1. low-density amorphous InGaZnO4 (5.24 g/cm³), Ga atom (bonded to 4 O; 3.26 Å from the defect) at an O vacancy holding one H (charge +1; as H on metal; the missing O was bonded to 2 In and 1 Ga; nearest metals Ga at 1.8 Å, In at 2.3 Å, In at 2.4 Å, Ga at 3.3 Å and In at 3.4 Å): r2SCAN (remark: not checked against measurements; a learned potential made the glass; without the cell's charged background, about 0.2 eV higher per unit of positive charge; with the core hole its sign may differ) initial-state chemical shift of the Ga 1s binding energy from its mean in the defect-free film 0.07 eV, defect-induced initial-state shift in the Ga 1s binding energy of the same atom 0.16 eV